Calculations on O2 adsorbed on bare hexagonal La2O3(0001) (coverage 0.83 per nm², intact) with r2SCAN+rVV10 yield a shortest O_ads–La_surf bond distance of 3.01 Å and a largest Δr(O–O) upon adsorption of 0.000 Å.